Calculated properties

rev-vdW-DF2 predicts that the band of the rock of CH3 bonded to Si (mixed with the antisymmetric Si-C stretch of CH3 bonded to Si; the 3rd highest in wavenumber of 3 such; 2 modes per cell) at the reacting site after the step O-H* + SiMe3(NMe2) → O-SiMe3* + HNMe2 on hydroxylated α-Al<sub>2</sub>O<sub>3</sub>(0001) with a bridging OH density of 15.3 nm⁻² (1.4 nm² cell) (remark: not checked against measurements; the product may have lower forms) has an infrared intensity (per cell, field normal to the surface) of 14 km/mol.